Simulation summary

[N12-SX] Se2S (P1, no. 1), -1.2% biaxial strain in the (001) plane: mean electron mass = 0.49 m_e